Calculated properties

With r2SCAN, we obtain for the (100) surface of BaPd4B in Pnma (ending in Ba over 2 Pd) a work function of 3.14 eV.
With r²SCAN with HSE06 band edges, we obtain for a selenium vacancy defect in Ag2Al2Se3S in #5 (site 2a at 0 0.71 0, in the growth that favours it most) a formation energy (charge +2, Fermi level at VBM) of 0.55 eV, a formation energy (charge +1, Fermi level at VBM) of 2.29 eV, a formation energy (charge 0, Fermi level at VBM) of 2.17 eV, a formation energy (charge -1, Fermi level at VBM) of 4.25 eV and a formation energy (charge -2, Fermi level at VBM) of 6.86 eV.
With r2SCAN, we obtain for Ba4Ta2O9(10-10) surface in #176 (terminated by 2 Ba (out of Ba2Ta2) over 2 O, O, O, 2 Ta (out of Ba2Ta2) and 2 O, from the bulk band edges) an ionization potential of 4.10 eV.
With r²SCAN with HSE06 band edges, we obtain for tin replacing bismuth in gamma-BIBO a (0/+1) level relative to the valence band maximum of 1.54 eV, a donor ionization energy (0/+1) of 3.39 eV, an acceptor ionization energy (−1/0) of 2.16 eV and a (−1/0) level's depth below the conduction band minimum of 2.78 eV.
With HSE06, we obtain for the (102) surface of BaPr2MnS5 in I4/mcm (ending in Pr over S, from the bulk band edges) (remark: 4f levels left out) an E_vac − E_CBM of 3.29 eV.
Calculations on a hydrogen vacancy defect in SrMgNiH4 in #198 (site 4a at 0.93 0.93 0.93, in equilibrium with the phases into which the crystal would decompose) with r²SCAN with HSE06 band edges (remark: further charges may be stable) yield an E_form (E_F at midgap) of 0.84 eV.
Calculations on CaZnGe(10-11) surface in #187 (terminated by a half-occupied layer of Zn over Ca and 2 Ge) with r2SCAN yield a work function of 3.32 eV.
With r2SCAN, we obtain for Na on Ca's site next to a vacancy of Ca in CaF2 in Fm-3m (remark: the host may rearrange around Na_Ca–v_Ca(0); the host may rearrange around v_Ca(0)) an E_bind for Na_Ca⁰ + Vac_Ca⁰ → (Na_Ca-Vac_Ca)⁰ (positive if bound) of 0.77 eV.
Calculations on a random solid solution of SrTi0.25Nb0.75O3 in #221 with r2SCAN yield a ΔE_f of -3.20 eV/atom.
With HSE06, we obtain for chromium replacing silicon in α-quartz silicon(IV) oxide a (0/+1) level relative to the valence band maximum of 1.55 eV, a donor ionization energy (0/+1) of 6.26 eV, an acceptor ionization energy (−1/0) of 4.63 eV, a (−1/0) level's depth below the conduction band minimum of 3.18 eV, a (−2/−1) level relative to the valence band maximum of 7.29 eV and a (−2/−1) level's depth below the conduction band minimum of 0.52 eV.
With HSE06, we obtain for an oxygen vacancy defect in hexagonal zinc metatitanate a (0/+2) level relative to the valence band maximum of 3.48 eV, a (0/+2) level's depth below the conduction band minimum of 1.40 eV, an acceptor ionization energy (−1/0) of 4.02 eV and a (−1/0) level's depth below the conduction band minimum of 0.86 eV.
Calculations on PtCuIn4(1 0 1) surface in #123 (terminated by 2 In over PtCu) with r2SCAN yield a mean in-plane tensile surface stress of 0.4 N/m.
With r²SCAN with HSE06 band edges, we obtain for lithium replacing cadmium in CdZn4Se4S in #44 (remark: further charges may be stable) an unpaired-electron count n_unp at a net charge of 0 of 1 and an unpaired-electron count n_unp at a net charge of -1 of 0.00.
Calculations on LVOP(0 0 1) surface in #62 (terminated by a half-occupied layer of O over V, O, P, Li2O4, P, O, V and 4 O, from the bulk band edges) with r²SCAN+U yield an ionization potential of 5.75 eV.
Calculations on the (103) surface of Ba2TeF2 in I4/mmm (ending in F over Ba, from the bulk band edges) with HSE06 yield an ionization potential of 4.11 eV.
With DD-RSH-CAM, we obtain for a nitrogen vacancy defect in Ba2CaC6O6N6 in #148 (remark: further charges may be stable) a (0/+1) level relative to the valence band maximum of 4.28 eV, a donor ionization energy (0/+1) of 3.53 eV, an acceptor ionization energy (−1/0) of 5.46 eV and a (−1/0) level's depth below the conduction band minimum of 2.35 eV.